1. TlHfS2F (010) surface (P2_1/m, monoclinic), slab thickness = 7.3 Å: HSE12 ionization energy 6.6 eV
2. Ta4Nb4Cr12CoNi3 (C2/m, monoclinic): DFT (r2SCAN) (remark: doubtful: the cells may be in different spin or electronic states, so their differences needn't come from the stated change) mean atomic volume 13 Å3/atom
3. W2S3Te, Bi substituting for W (next to 5 S and 1 Te) in a sheet, 1 in 12: r2SCAN+D3(BJ) net spin magnetic moment per cell 1 μ_B, maximum spin magnetic moment on a single atom 0.241 μ_B
4. Sc5Rh2Au (Fmmm, orthorhombic), neutral scandium-site vacancy (V_Sc) (9-fold site), 32-atom supercell: DFT (r2SCAN) average DOS within approximately ±0.4 eV of the Fermi level 0.825 states/eV per atom
5. Ti5Se4 (I4/m), Pb substituting for Ti (7-fold site), 1 in 15: DFT (r2SCAN) unit cell dimension c 3.554 Å, average distance from the impurity site to the 7 nearest atoms 2.894 Å, per-atom volume change ΔV/V0 4.042 %
6. Sn4GeSe5 (I4, tetragonal), antimony-for-germanium substitution (Sb_Ge), 1 out of 4: DFT (r2SCAN) a-axis lattice constant 9.435 Å, unit cell dimension c 6.033 Å, average distance from the impurity site to the 5 nearest atoms 2.906 Å, per-atom volume change ΔV/V0 0.204 %
7. TaRh4Al5 (110) surface (P4/mmm, tetragonal), slab thickness = 6.2 Å: DFT (r2SCAN) average DOS within approximately ±0.2 eV of the Fermi level 0.613 states/eV per atom
8. Mg6YTi (P4/mmm, tetragonal), neutral antisite titanium on the yttrium sublattice (Ti_Y), 32-atom supercell: SOGGA average DOS within approximately ±0.4 eV of the Fermi level 0.891 states/eV per atom, degree of spin polarisation around EF 2.07 %, net spin magnetic moment per cell 5.582 μ_B, maximum spin magnetic moment on a single atom 1.083 μ_B
9. Y6AuSe5 (C2/m), (010) surface, 12.1 Å film: PET-MAD-S 1.6 (machine-learned potential) surface energy γ 0.8 J/m2
10. Ta3Nb2VC6 (010) surface (C2/m, monoclinic), slab thickness = 4.7 Å: BEEF-vdW average DOS within approximately ±0.2 eV of the Fermi level 0.644 states/eV per atom
11. YVN2 (11-20) surface (P6_3/mmc, hexagonal), slab thickness = 7.7 Å: optPBE-vdW (remark: doubtful) workfunction 3.1 eV
12. Hf3Fe2Ni (P4/mmm, tetragonal), palladium-for-nickel substitution (Pd_Ni), 1 out of 4: DFT-PBEsol ΔE_sub -0.3 eV
13. SrPd4In6 (100) surface (I-42m, tetragonal), slab thickness = 10.5 Å: mBEEF (remark: doubtful: it includes the strain energy of another functional's geometry) surface energy γ 1.1 J/m2
14. monoclinic MgWO4: vdW-DF-cx computed largest gap near EF 3.225 eV, computed HOMO-LUMO energy gap ΔEHL 3.225 eV [experiment: band gap 4.06 eV (wolframite, direct, optical absorption)]
15. VRh3 (P63/mmc), neutral N interstitial, 24-atom cell: DFT (LDA) average DOS within approximately ±0.4 eV of the Fermi level 0.776 states/eV per atom
16. Sn2Se3 (R-3m, rhombohedral): DFT (LDA) average DOS within approximately ±0.2 eV of the Fermi level 0.397 states/eV per atom